DFT results

Formula & Symmetry & System & Functional & E$_{vac}$ − E$_{CBM}$ [eV] & measured \\
\hline
δ-gallium monoselenide & P6$_{3}$mc & nanosheet, 1 monolayer & PBEsol+D3(BJ) & 3.61 & GaSe (phase not stated): electron affinity 3.35 eV \\